Computed values

Calculations on the aqueous oxidation of the Si-Ge bond of Si(GeH3)3-GeH3 (a cluster model of SiGe) by peracetic acid with HF (3 further explicit waters, etchant at 1 mol/L, its parts already together, one-step oxidation) with LC-ωPBE-D3(BJ)/SMD//B3LYP-D4 (remark: this method missed its lab check; the change with temperature is unreliable; ωB97M-V's barriers for Ge and SiGe are far above those from measured etch rates) yield a log10 of the per-bond transition state theory rate in s⁻¹ at 80 °C with 1 M preformed etchant complex of -9.8. Calculations on Zn_Si near the a-SiO2/a-InGaZnO4 interface (at a depth of 0.8 Å in amorphous SiO2 from interface 2, 4-fold coordinated by O) with hybrid DFT (HSE06) (remark: one site in one model) yield a total spin moment in charge state 0 of 0.00 μ_B, a nearest-neighbor distance of the Zn atom, to O, charge state 0 of 1.903 Å and an intrinsic atomic orbital (IAO) partial charge of Zn in charge state 0 of 1.55 e. Calculations on NbF2I3 + HI → NbFI4 + HF (gas-phase protonolysis) with ωB97X-D3(BJ) yield a Nb–F bond distance (reacting bond, first reactant) of 1.86 Å, a BO_Mayer(Nb–F) of the reacting bond in reactant 1 of 1.00, a Hirshfeld partial charge on the Nb atom of the first reactant of 0.66 e, a second reactant's reacting H–I bond length of 1.61 Å and a Mayer's bond order for the reacting hydrogen-iodine bond in the second-listed reactant of 0.99. With r2SCAN on r2SCAN+rVV10 geometries, we obtain for reacted ZnMe2 (split into CH3Zn (on Co) and CH3 (on Co)) on adsorbate-free Co(0001) (1.19 nm⁻² coverage) (remark: other products may be lower) an adsorbate-modified work function of 4.67 eV. Calculations on 2H-MoSe2 (P63/mmc) with F on 1% of the Se sites (3.2×10²⁰ cm⁻³) (bulk layered crystal, periodic array of neutral dopants, at the undoped r2SCAN+rVV10 lattice, site symmetry m, no spin-orbit coupling) with TASK on r2SCAN+rVV10 geometries (remark: not checked against measurements; another form is close in energy, and other methods may prefer it) yield a change in energy on doping of the lowest component of the split majority-spin conduction band edge of -0.005 eV, a majority-spin spectral weight of the lowest CBM sublevel of 87 %, a doping-induced shift of the second-lowest sublevel of the split conduction band edge (majority spin) of 0.092 eV and a percentage spectral weight of the second-lowest split CBM level, majority-spin channel of 8 %. With ωB97M-V/SMD//B3LYP-D4, we obtain for the aqueous HCl + TiF3(OSi(OH)3) reaction that gives Si(OH)4 + TiF3Cl (1 M undissociated species in pure water, implicit solvent only) (remark: checked against only a few measurements) a free-energy change ΔG from reactants to products at 25 °C of 1.2 kJ/mol and an electronic reaction energy ΔE of 5.4 kJ/mol. With HSE06 (relaxed in HSE06), we obtain for vacant O site in amorphous Ga–Sn–Zn oxide (Ga:Sn:Zn = 1:2:4) (remark: a learned potential made the glass; probably too shallow; leaves out levels buried in the valence band; some of its traps are shallow in r2SCAN, and may ionise in a larger cell) a SD over sites of the filled KS defect level, q = 0 of 0.31 eV. With ωB97M-V/C-PCM//B3LYP-D4, we obtain for HF-mediated Ti–O bond scission in the TiO2 model cluster Ti(OH)2F-OTi(OH)3 in water (with 3 more explicit water molecules and 1 mol dm⁻³ etchant, entering group attaches to the metal first, not the most favourable route found) (remark: this method missed its lab check; the metal has fewer neighbors than in many solids, so may react far more easily than its film; the metal may hold too few waters; ωB97M-V's barriers on metals are below measured ones; forms with a further bridge, which can be much lower, were left out) a Gibbs free energy barrier at 25 °C (largest rise from the reactants or any preceding minimum) of 65.6 kJ/mol. With DFT (r2SCAN), we obtain for the W-decorated Σ9 [1-10] (221) symmetrical tilt GB in CsCl-type RuAl (W on Ru sites) (GB solute coverage = 3.75 atoms nm⁻²) a min. W-Ru interatomic distance, d_min of 2.56 Å, a min. W-Al interatomic distance, d_min of 2.61 Å, a net atomic charge of the W solute from Bader analysis of -0.32 e and a dilation normal to the GB plane relative to the clean GB of 0.09 Å. With RPBE ΔSCF on r2SCAN+rVV10 geometries, we obtain for a C atom (in C8H13Pt; bonded to 3 H and C) of the adsorbed product of the step Pt(MeCp)Me3 → Pt(MeCp)Me2* + Me* on adsorbate-free Rh(111) (1.01 nm⁻² coverage) (remark: not checked against measurements; the product may have lower forms) a core-level C 1s binding-energy shift (relative to C bonded to 3 H and C in gaseous Pt(MeCp)Me3, after adding the adsorbate-free surface's work function) of -1.31 eV. With r2SCAN+rVV10//rev-vdW-DF2, we obtain for the reaction Ti(CH3CH(CH3)O)4* → Ti(CH3CH(CH3)O)3(CH3C(CH3)O)* + H* on Si/Ti-terminated Ti5Si3(0001) (remark: this method puts whole depositions too far uphill; run without spin, with rev-vdW-DF2's change with spin added; the program warned about an electronic state) an energy change of the surface reaction, each species adsorbed on its own of -0.54 eV. With r2SCAN on HSE06 geometries, we obtain for a pair made of a Ga vacancy and In incorporated on the Ga sublattice in β-Ga2O3 (charge -1, spin 1, on the Ga site with 4 O at a mean 1.84 Å and the Ga site with 6 O at a mean 2.00 Å, about Cs symmetry, nucleus: O with 4 Ga at 1.87 to 2.09 Å, 2.74 Å from the atom with the most spin, mean of 2 alike) (remark: in a test radical the isotropic part was over 25% off the all-electron value) an isotropic hyperfine parameter a for ¹⁷O of -2.71 MHz and a ¹⁷O dipolar hyperfine coupling T (A∥ = a_iso + 2T) of -2.91 MHz.